| Crystal | Case | Method | Shortest Co-Cu distance from the solute [Å] | QTAIM charge of the Co solute [e] | Hirshfeld-projected local moment on the Co impurity atom [μ_B] | Atomic volume of the Co solute (Voronoi) [Å³] |
|---|---|---|---|---|---|---|
| fcc Cu Σ19(331)[1-10] STGB containing a solute Co atom | site of lowest segregation energy, one solute atom per 1.11 nm² | r²SCAN | 2.45 | 0.20 | 1.85 | 11.6 |